First-principles data

When a single oxygen impurity atom in MgTi5N6 in C2/m is calculated with DFT (PBEsol), the heat of solution of O on N's site is -4.15 eV, the heat of solution of O on N's site at saturation is 1.39 eV and the change of volume by one atom of O on N's site is 0.6 Å³.